compound  space group  system  method  remark  result
silicon-doped ZrO2 in the polar Pca2_1 phase, Si on 6.25% of cation sites  -  (111) film at 0% biaxial strain, one quasi-random Zr30Si2O64 cell  r2SCAN+rVV10  not checked against measurements  lattice parameter a 5.290 angstrom; lattice constant b 5.052 angstrom; c 5.056 angstrom
the gas-phase reaction Bi(NiPr2)3 → Bi(NHiPr)(NiPr2)2 + propene  -  -  transition-state theory on ωB97M-V//PBE0-D3(BJ)  not checked against measurements  base-10 logarithm of the high-pressure limiting rate constant (in s⁻¹) at 200 °C -13.1; base-10 logarithm of the high-pressure limiting rate constant (in s⁻¹) at 300 °C -8.4; base-10 logarithm of the high-pressure limiting rate constant (in s⁻¹) at 400 °C -5.1
In3AlAs4  P-43m  Cr on Al's site, an ordered alloy  DD-RSH-CAM  a charge may not be stable; this method missed its lab check  most positive stable charge state 1 e
gaseous Mo(CO)4(PH3)  -  name: tetracarbonyl(phosphine)molybdenum  B2GP-PLYP-D3(BJ)//ωB97X-D3(BJ)  not checked against measurements  vertical ionization energy 8.07 eV; adiabatic ionisation energy 7.85 eV; EA_v 1.38 eV; adiabatic electron affinity 1.56 eV; anion vertical electron detachment energy (VEDE) 1.84 eV
gas-phase negative ion formation via e⁻ + IrH(CO)2 → Ir(CO)2 + H⁻  -  -  ωB97M-V//ωB97X-D3(BJ)  not checked against measurements; includes a large, rough spin-orbit shift  thermochemical threshold at 0 K 1.90 eV
D022 Al3Ti  I4/mmm  (111) top surface, current along [1-10], single crystal with fully diffuse surfaces, D022 structure  r2SCAN + a Boltzmann size-effect model  not checked against measurements; its bulk resistivity comes from a calculation that missed its lab check  resistivity of a 5 nm wide square wire at 295 K 27.0 μΩ cm; resistivity of a 10 nm wide square wire at 295 K 18.1 μΩ cm; resistivity of a 20 nm wide square wire at 295 K 13.5 μΩ cm
Si(100)(2×1) saturated with one NH2/H pair per dimer (all NH2 on one side of the row)  -  aniline adsorbed, 1.18 nm² cell, gas at 10 Pa  transition-state theory on r2SCAN+rVV10  not checked against measurements  log10 of the fractional coverage of physisorbed or chemisorbed intact molecules in equilibrium with the gas at 250 °C, not counting reactions -7.3
surface reaction CH3C(O)CHCHCHCHCH_ads → CH2C(O)CHCHCHCHCH_ads + H_ads on single-crystal Mo(110)  -  -  rev-vdW-DF2  this method missed its lab check  intrinsic activation energy of the surface step, from the adsorbed reactant 0.79 eV
amorphous mixed oxide of indium, gallium and zinc in the atomic proportions 2:3:1  -  O atom (bonded to 2 In, 1 Ga and 1 Zn; 3.19 Å from the defect) at an O vacancy holding one H (charge +1; as H on metal; the missing O was bonded to 1 In and 2 Ga; nearest metals Ga at 2.0 Å, In at 2.0 Å, Ga at 2.4 Å, Ga at 3.5 Å and Zn at 3.5 Å)  LAK on r2SCAN geometries  such values missed their lab check; a learned potential made the glass  ¹⁷O quadrupole coupling constant (C_Q) -2.77 MHz
intermetallic RuAl  Pm-3m  vacancy-mediated migration of Si, on Al's site, paired with a vacancy of Al, rich limits set by the pure elements or spontaneous vacancies, ignoring other compounds  RPBE on r2SCAN geometries  the same calculation in r2SCAN missed its lab check; a structure wasn't relaxed in its final electronic state; an upper bound; the vacancy wasn't relaxed in its final electronic state; diffusion in real samples may be far faster  activation energy of diffusion with equilibrium vacancies, Ru-rich 5.10 eV; activation energy of diffusion with equilibrium vacancies, Al-rich 6.37 eV
OH-terminated amorphous TiO2 (4.1 OH nm⁻²)  -  reaction MoCl5 → MoCl4* + Cl* at a full inhibitor layer of butylphosphonic acid (bound by BuPO3H2 + OH* → PC4H10O3* + H2O; 3.4 per nm²), 1.46 nm² cell, gas at 10 Pa  transition-state theory on HSE06-D3(BJ)//r2SCAN+rVV10  not checked against measurements; a higher saddle may lie on the way; a product has no bond to the surface, and might desorb; a surface atom is drawn up, over an unknown barrier; an unconfirmed saddle; one patch of a glass that a learned potential made; the product can fall back, so it assumes a further step that takes 1 s; with estimated vibrations  common logarithm of the net per-site reaction rate in s⁻¹ at 250 °C, competition from other reactions ignored -7.1; common logarithm of the net per-site reaction rate in s⁻¹ at 400 °C, competition from other reactions ignored -6.0; common logarithm of the net per-site reaction rate in s⁻¹ at 550 °C, competition from other reactions ignored -7.0
amorphous InGaZnO4 of low density (5.53 g/cm³)  -  O atom (bonded to 1 In, 1 Ga and 2 Zn; to 1 Ga and 2 Zn without the defect; 3.53 Å from the defect) at an O vacancy (charge 0; the missing O was bonded to 1 In, 2 Ga and 1 Zn; nearest metals Ga at 1.7 Å, Zn at 1.8 Å, In at 2.4 Å, Ga at 2.5 Å and Ga at 3.4 Å)  HSE06 on r2SCAN geometries  such values missed their lab check; a learned potential made the glass; the sign means little, as η is near 1  ¹⁷O quadrupole coupling constant (C_Q) 3.45 MHz
AlF3* → AlF2* + F* on Al/Co-terminated CoAl(110)  -  -  RPBE//rev-vdW-DF2  this method puts whole depositions too far uphill  reaction energy at infinite separation of the adsorbed species 0.60 eV
wurtzite AlN doped with 41.7% Sc on the cation sites  -  (0001) film at -1% biaxial strain, one quasi-random Al28Sc20N48 cell, lowest unconstrained path found for polarization reversal in 48 formula units  LDA  not checked against measurements  ferroelectric switching barrier 58.8 meV per formula unit
non-crystalline In-Zn oxide of metal composition In:Zn = 1:3  -  Zn atom (bonded to 4 O at 1.94 to 2.00 Å), defect-free, quenched sample 3  LAK on r2SCAN geometries  such values missed their lab check; a learned potential made the glass  ⁶⁷Zn NMR quadrupolar coupling parameter C_Q 17.3 MHz
niobium silicide NbSi2  P6222  V_Nb-V_Si divacancy  r2SCAN + transition-state theory with r2SCAN vibrations  this method missed its lab check on diffusion in compounds; a lower path may exist  base-10 logarithm of the c-axis defect diffusivity in cm²/s at 300 °C -23.7
bare TiN(100) slab  -  reaction Mo(PhEt)2 → Mo(PhEt)* + PhEt* (Mo(PhEt)2 = bis(ethylbenzene)molybdenum) at a full inhibitor layer of aniline (bound by aniline → C6H6N* + ½ H2; 4.5 per nm²), less one molecule per cell,, 1.78 nm² cell, gas at 10 Pa  transition-state theory on r2SCAN+rVV10  not checked against measurements; a structure isn't fully relaxed; from a constrained structure, not a true saddle; the final products' energy is unknown; with estimated vibrations  common logarithm of the net per-site reaction rate in s⁻¹ at 150 °C, competition from other reactions ignored -54.7; common logarithm of the net per-site reaction rate in s⁻¹ at 250 °C, competition from other reactions ignored -44.6; common logarithm of the net per-site reaction rate in s⁻¹ at 350 °C, competition from other reactions ignored -37.7
[Ni(H3SiO4)(OH)(H2O)4] species in an aqueous medium  -  octahedral, triplet, ligand bound by 1 O, protonated at O ×3; ligand, in any protonation state: silicate  ωB97M-V/SMD//B3LYP-D4 with 12 explicit outer waters  -  Σq_IAO(outer H2O) 0.10 e
otherwise clean Si(001)-2x1, the first atom's dimer partner being one Ga atom  -  reaction H* + H* → H2(g) (recombinative desorption) at neighbouring atoms of two dimers in one row (Si-H and Si-H), 2.36 nm² cell  r2SCAN+rVV10  not checked against measurements; a bare dimer is flat rather than buckled in some state; includes a rearrangement after desorption  product desorption energy -0.06 eV
wurtzite ZnO with Cd on 25% of the cation sites  -  (0001) film at +2% biaxial strain, one quasi-random Zn36Cd12O48 cell, single domain  r2SCAN+rVV10  not checked against measurements  piezoelectric coefficient e33 1.80 C m⁻²; piezoelectric coefficient e31 -0.54 C m⁻²; piezoelectric coefficient e15 -0.45 C m⁻²; e31,eff of a substrate-clamped thin film -1.85 C m⁻²
antipolar orthorhombic Hf0.5Zr0.5O2 (Pbca) with 6.25 cat.% Y, 6.25 cat.% Sc and charge-compensating oxygen vacancies (3.12% of O sites)  -  stress-free, one quasi-random Hf14Zr14Y2Sc2O62 cell  PBEsol  not checked against measurements; the polar phase is strongly distorted  total energy relative to the ferroelectric orthorhombic phase (Pca21) 1.6 meV per formula unit
the gas-phase reaction V(tBu)4 → VH(tBu)3 + Me2C=CH2  -  -  ωB97M(2)//PBE0-D3(BJ)  not checked against measurements  one-step activation enthalpy at 298 K 121.8 kJ/mol
rhombohedral GeTe  -  Zn atom occupying a Ge lattice site (Zn_Ge)  r2SCAN+rVV10  -  net atomic charge of Zn from Bader analysis, defect charge state 0 0.57 e
an isolated pair of neutral Ar and Lu atoms  -  lowest electronic state found, head-on collision, by centre-of-mass energy  scalar-relativistic MP2  not checked against measurements  r_min at 1000 eV 0.588 angstrom